Calculated properties

Cu3Ir4Sn2 [P-3m1, no. 164]
functional: r2SCAN
E_f: 0.05 eV atom⁻¹

Sc3Pt2 [P-3m1, no. 164]
functional: PET-MAD-S 1.6 (machine-learned potential)
E_f: -1.18 eV atom⁻¹

AuAlSe2 [I-42d]
functional: r2SCAN+D3(BJ)
remark: doubtful: it includes the strain energy of another functional's geometry
E_f: -0.54 eV atom⁻¹

half-Heusler YPdSb [F-43m, no. 216]
functional: PBEsol
E_f: -1.16 eV atom⁻¹

ScNbO4 [C2/m, no. 12]
functional: LAK
remark: doubtful: it includes the strain energy of another functional's geometry
E_f: -3.45 eV atom⁻¹

CsRbAuBi [Ama2, no. 40]
functional: PBEsol
E_f: -0.40 eV atom⁻¹

InAl4Sb5 [I-4]
functional: SCAN+rVV10
remark: doubtful: it includes the strain energy of another functional's geometry
E_f: -0.18 eV atom⁻¹

Hf2SnS3Te3 [P3m1]
functional: HSE06
remark: doubtful: it includes the strain energy of another functional's geometry
E_f: -0.95 eV atom⁻¹